First-principles data

Task: estimate the DFT-HSE06 result for Br (bromine) [I4/mmm].
Answer: DOS near EF (about ±0.2 eV) 0.368 states/eV per atom and average electron speed at the Fermi level 14.81 10⁵ m/s

Q: What does DFT-PBEsol give for intermetallic FeCo2Ni2 [R3m] (biaxially strained by +1.5% in the (0001) plane)?
A: The DOS near EF (about ±0.2 eV) is 1.202 states/eV per atom, the electron spin polarization in an energy window around EF is -69.49 %, the highest spin moment of any atom is 2.472 Bohr magnetons, the strain energy is 6.117 meV atom⁻¹ and the mean biaxial stress (tension positive) is 6.151 GPa.